Formula & Space group & Case & Method & Remark & Result \\
\hline
amorphous In-Ga-Zn-O (In:Ga:Zn = 2:3:1) & - & Zn atom (bonded to 4 O; to 5 O without the defect; 2.26 Å from the defect) at an O vacancy with one H 6.0 Å away (charge -1; as H on metal; the missing O was bonded to 1 In and 2 Ga; the metals nearest to the vacant site are In at 2.0 Å, Zn at 2.3 Å, Ga at 2.5 Å, Ga at 3.0 Å and In at 3.1 Å) & HSE06 on r²SCAN geometries & such values missed their lab check; a learned potential made the glass; it may ionize in a larger cell; metals trap two of the electrons, and in HSE06 such forms are almost never as stable as charge +1 & quadrupole coupling C_Q of ⁶⁷Zn 17.2 MHz \\
CH$_3$CH$_2$C on the Al/Cu-terminated (101) facet of the θ phase of CuAl$_2$ & - & - & rev-vdW-DF2 & - & shortest bond from adsorbate C to surface Cu 1.96 Å; shortest bond from adsorbate C to surface Al 1.97 Å; longest C-C bond length within the adsorbate 1.53 Å; longest C-H bond length within the adsorbate 1.11 Å \\
interstitial B near the interface of amorphous Al2O3 on amorphous InGaZn4O7 & - & 1.2 Å into the amorphous InGaZn4O7 from interface 1, bonded to 3 O at charge +3, bonded to 3 O at charge +1 & DFT (r2SCAN) & one site in one model; shallow levels aren't counted; its depth differs with its charge & stable charge across the gap of amorphous InGaZn4O7 3 e \\
Zn/Zr co-substituted wurtzite Al$_{0.75}$Sc$_{0.25}$N with cation-site fractions of 8.33% Zn and 8.33% Zr & - & stress-free, one quasi-random Al28Sc12Zr4Zn4N48 cell, uniform polarization reversal through the layered hexagonal structure & DFT (LDA) & not checked against measurements & switching barrier 44.8 meV per formula unit; energy of the reversed state relative to the start, with the dopants left in place 4.7 meV per formula unit; spontaneous polarization (half the charge switched along c) 105.6 μC/cm² \\
hydroxylated alpha-Al$_2$O$_3$ (0001) carrying 15.3 × 10¹⁴ bridging OH/cm² & - & band of the antisymmetric Si-C stretch of CH3 bonded to Si (mixed with the Al-O stretch of OH bonded to two Al; 2 modes per cell) at the reacting site before the step O-SiMe3* + Al2Me6 → O-Al2Me5* + SiMe4 (earlier: SiMe3(NMe2) binds at O-H and loses NMe2 as HNMe2), 1.4 nm² cell & DFT (PBEsol) & such values missed their lab check in r2SCAN+rVV10 & harmonic wavenumber (intensity-weighted mean) 644 cm-1 \\
amorphous In-Ga-Zn-O (In:Ga:Zn = 5:1:3) & - & O atom (bonded to 2 In and 1 Zn; 3.83 Å from the defect) at an O vacancy holding one H (charge +1; as H on metal; the missing O was bonded to 1 In, 1 Ga and 1 Zn; nearest metals Ga at 1.7 Å, Zn at 1.8 Å, In at 2.3 Å, Zn at 3.4 Å and In at 3.5 Å) & DFT (r2SCAN) & such values missed their lab check; a learned potential made the glass & quadrupole coupling C_Q of ¹⁷O 4.39 MHz; field-gradient asymmetry η 0.16 \\
reaction Ti(NH3)CpCl* → Ti(NH2)CpCl* + H* on N/Ti-terminated TiN(100) & - & - & harmonic transition-state theory on rev-vdW-DF2 & this method missed its lab check on barriers & log10 of the forward rate constant in s⁻¹ (200 °C) 9.5; log10 of the forward rate constant in s⁻¹ (300 °C) 10.0; log10 of the forward rate constant in s⁻¹ (400 °C) 10.4; log10 of the backward rate constant in s⁻¹ (300 °C, per site at unit coverages) 3.5 \\
zinc-blende GaP & F-43m & O on P's site next to Si on Ga's site, charge -1, spin 1/2, about C1 symmetry, nucleus: P with 4 Ga at 2.35 to 2.57 Å, 5.22 Å from the atom with the most spin & hybrid DFT (HSE06) & this charge is never the stable one; the isotropic part lacks core polarization & principal ³¹P hyperfine value (smallest in size) 306 MHz; principal ³¹P hyperfine value (middle in size) 315 MHz; principal ³¹P hyperfine value (largest in size) 340 MHz \\
HfO2 & Pca21 & F on O's site next to La on Hf's site, charge +1, spin 1/2, on the O site with 3 Hf at a mean 2.10 Å, about C1 symmetry, nucleus: La with 7 O at 2.29 to 2.97 Å and 1 F at 2.46 Å, part of the defect, 2.31 Å from the atom with the most spin & PBEsol on HSE06 geometries & a lower, rearranged state exists; the electron may be partly the host's own; the isotropic part lacks core polarization & isotropic ¹³⁹La hyperfine coupling a 58.5 MHz; axial ¹³⁹La hyperfine coupling b (A∥ = a + 2b) 54.5 MHz \\
SiO$_2$ on the (0001) and (000-1) surfaces of 4H-SiC & - & O atom (bonded to 3 Si at 1.74 to 1.81 Å; 4.7 Å from the defect's centre; 5.6 Å into the amorphous SiO2 from the interface at the C face (000-1) of 4H-SiC) at an O vacancy (charge +2; 2.5 Å into the amorphous SiO2 from the interface at the C face (000-1) of 4H-SiC) in a stack & PBEsol ΔSCF on HSE06 geometries & atoms' shifts narrowly missed their lab check; one small model of the interface; atoms move off their sites; not converged with the cell's size & core-level O 1s binding-energy shift (relative to the mean line inside the amorphous SiO2 without the defect) 2.79 eV; initial-state part of the O 1s shift (relative to the mean line inside the amorphous SiO2 without the defect) 3.17 eV \\
hydroxylated wurtzite ZnO(0001), with 5.6 bridging OH per nm² & - & Si atom (in SiH3; bonded to 3 H, and to O of the surface) of reacted SiH4 (split into SiH3 (on O) and H (on Zn)), coverage 0.92 per nm² & r²SCAN ΔSCF on r²SCAN+rVV10 geometries & not checked against measurements; the slab has an unscreened polarization field; other products may be lower & core-level Si 2p3/2 binding-energy shift (relative to Si bonded to 4 H in gaseous SiH4) -3.22 eV; initial-state part of the Si 2p3/2 shift (relative to Si bonded to 4 H in gaseous SiH4) -1.69 eV; final-state (screening) part of the Si 2p3/2 shift (relative to Si bonded to 4 H in gaseous SiH4) -1.53 eV \\
amorphous In-Ga-Zn-O (In:Ga:Zn = 1:1:2) & - & In atom (with a share of the trapped electrons; neighbours O at 2.14, 2.24, 2.25 and 2.50 Å; nearest metal Zn at 2.92 Å; 3.23 Å from the defect) at interstitial H (charge -1; as a hydroxyl; nearest metals Zn at 2.4 Å, Zn at 2.5 Å, Zn at 2.5 Å, Ga at 2.5 Å and Zn at 2.9 Å) & HSE06 ΔSCF on r²SCAN geometries & not checked against measurements; a learned potential made the glass; it may ionize in a larger cell; metals trap two of the electrons, and in HSE06 such forms are almost never as stable as charge +1; without the cell's charged background, about 0.2 eV higher per unit of positive charge & core-level In 3d binding-energy shift (relative to its element's mean in the defect-free film) -1.40 eV \\
wurtzite GaN with Ca on 8.33% of the cation sites and Si on 8.33% of the cation sites & - & (0001) film at 0% biaxial strain, one quasi-random Ga40Ca4Si4N48 cell & DFT (PBEsol) & not checked against measurements & electromechanical coupling kt² 1.8 % \\
gaseous As(NEt2)2(OH) & - & name: bis(diethylamino)(hydroxy)arsine & ωB97X-D3(BJ) & - & zero-point energy 8.036 eV \\
β-Ga$_2$O$_3$ & - & germanium substitutional on gallium complexed with a magnesium substitutional on gallium, charge +1, spin 1/2, on the Ga site with 4 O at a mean 1.84 Å and the Ga site with 6 O at a mean 2.00 Å, about C1 symmetry, nucleus: O with 2 Ga at 1.90 Å and 1 Mg at 2.10 Å, with the most spin & hybrid DFT (HSE06) & - & net p spin on the atom (in its PAW sphere) 0.486 electrons \\
gaseous SCl2 & - & name: sulfur dichloride & binary-encounter-Bethe (BEB) theory on G0W0 levels//ωB97X-D3(BJ) & not checked against measurements & total electron-impact ionization cross section at 70 eV 10.4 Å²; total electron-impact ionization cross section at 100 eV 9.89 Å²; total electron-impact ionization cross section at 200 eV 7.54 Å²; total electron-impact ionization cross section at 500 eV 4.27 Å²; total electron-impact ionization cross section at 1000 eV 2.54 Å² \\
rutile SnO2 & P42/mnm & Ni on Sn's site, net spin 3 μB at charge -1 and 2 μB at charge -2 & HISS & the spin is unsure; such values missed their lab check & relaxation energy (charge -1, from the geometry of charge -2) 0.82 eV; Huang Rhys factor (charge -1, from the geometry of charge -2) 12; effective phonon energy (charge -1, along the -1/-2 configuration coordinate) 62 meV; relaxation energy (charge -2, from the geometry of charge -1) 0.82 eV; Huang Rhys factor (charge -2, from the geometry of charge -1) 13; effective phonon energy (charge -2, along the -1/-2 configuration coordinate) 60 meV \\
crystalline BaF$_2$ & Fm-3m & etch reaction BaF2(s) + 2 CH4(g) → Ba(CH3)2(g) + 2 HF(g) & RPBE//r²SCAN+rVV10 & only r2SCAN+rVV10 has a lab check's verdict & overall reaction energy per atom removed 8.40 eV \\
the product complex of the gas-phase ligand exchange Sn(C2H5)Cl3 + Zn(C2H5)2 → Sn(C2H5)2Cl2 + Zn(C2H5)Cl & - & singlet & r²SCAN-D4//ωB97X-D3(BJ) & not checked against measurements & enthalpy at 298 K relative to the separated reactants -130.8 kJ/mol \\
Ge & - & carbon–vacancy pair, at the measured lattice, charge -1, spin 1/2, about Cs symmetry, nucleus: Ge with 4 Ge at 2.44 to 2.46 Å, 5.8 Å from the atom with the most spin, mean of 2 alike & DD-PBE0 on HSE06 geometries & sensitive to the k-mesh; the isotropic part lacks core polarization & isotropic ⁷³Ge hyperfine coupling a -2.19 MHz; axial ⁷³Ge hyperfine coupling b (A∥ = a + 2b) -0.99 MHz \\
Ru & P6$_3$/mmc & F-S pair, with F off-centre on a vacant Ru site and S on the Ru site,, 96-site supercell, 2.58 Å apart, on lattice sites 2.65 Å apart, sharing no host neighbours, F beside 2 Ru & PBEsol on rescaled r²SCAN geometries & the same calculation in r2SCAN missed its lab check on indium's pairs in Cu and Ag; may include binding to the vacancy beside F; the interaction reaches far, so further shells and periodic images may matter & binding energy (positive if they attract) 1.353 eV \\
hydroxylated MgO(111), with 13.1 bridging OH per nm² & - & etch step *Mg + *OH + HF(g) + HF(g) → *Mg-F + HF(g) + H2O(g) (HF turning OH into H2O, with a second HF as the proton's relay), 0.91 nm² cell & r²SCAN+rVV10 & - & highest occupied level of the slab (before the step, relative to vacuum) -3.81 eV; lowest unoccupied level of the slab (before the step, relative to vacuum) -0.59 eV \\
clean Ir(111) & - & band of the C-C stretch of CH bonded to two C and Pt (mixed with the bend of CH bonded to two C and Pt; bend of CH bonded to two C, Ir and Pt; the highest in wavenumber of 3 such; one mode per cell) at the reacting site after the step Pt(MeCp)Me3 → C9H15Pt* + H* (Pt(MeCp)Me3 dissociates at a C-H bond of the ring's methyl), 1.0 nm² cell & r²SCAN+rVV10 & such values missed their lab check in r2SCAN+rVV10; the product may have lower forms & harmonic wavenumber 1430 cm-1 \\
GaAs(110), with one OH on each top Ga and one H on each top As & - & recoil ejection of H from the surface, kick along the outward normal to the H atom, which has 1 H-O bond to the surface and is outermost, 1.35 nm² cell at 0 K & DFT (r2SCAN) & not checked against measurements & frozen-atom removal energy (to take neutral H far away with every atom frozen) 5.10 eV \\